Simulation summary

We ran r2SCAN+U on trigonal CoSnTeO$_6$ (space group #163) and found that its electron effective mass in the ab plane is 0.30 m_e and its electron effective mass along c is 0.35 m_e.
We ran r²SCAN on rhombohedral K$_2$Pt(IO$_3$)$_6$ (space group #148) and found that its electron effective mass in the ab plane is 17 m_e and its electron effective mass along c is 23 m_e.